hexagonal TiAuAl (P6₃/mmc) | r2SCAN | density 9.19 g/cm³ | energy above competing phases -33 meV/atom | cohesive energy 4.46 eV/atom | states at Fermi level 0.57 per eV per atom
monoclinic GeSiSe₃ (C2/m) | HSE06+D3 | computed band gap 1.46 eV
orthorhombic Zr₃PtC (Cmcm) | HSE06 | computed band gap 0.00 eV
Cs2NaAlP2 (Ibam), (101) surface | HSE06, as a correction to r²SCAN+rVV10 | ionisation energy by HSE06 3.32 eV | electron affinity by HSE06 1.07 eV
ErTaO4 (P2/c) | the study of doping limits (r²SCAN, against HSE06's band edges) | n-type doping limit below the conduction-band bottom 0.45 eV | p-type doping limit above the valence-band top 1.15 eV
tetragonal Mg₃₁CrO₃₂ (P4/mmm) | r²SCAN0 (remark: the magnetic order is undecided) | net moment 0.06 μB per atom
Ag4Cd8Pb (I4/mmm), (100) surface | r2SCAN | adsorption energy of H by r2SCAN 0.234 eV | adsorption energy of CO by r2SCAN -0.09 eV | adsorption energy of H less that of CO by r2SCAN 0.32 eV
Ti4NiSb2 (I4/mcm) | r2SCAN | largest atomic moment 0.50 μB | magnetisation 0.00 T | size of the spin polarisation at Fermi level 0.00 % | lead of parallel spins over the best other order -12 meV per magnetic atom